Simulation summary

formula	space group	theory	unscreened Drude plasma frequency ħω_p [eV]	lowest unscreened intraband plasma energy over electric-field directions [eV]	lowest plasmon energy ħω_pl [eV]	solar absorptance αs (opaque) [%]	luminous transmittance T_lum for a 10 nm thin film [%]	hyperbolic spectral bandwidth Δ(ħω) [eV]
NbFe2Ir	P4/mmm	r2SCAN	5.40	5.34	14.85	37	14	0.00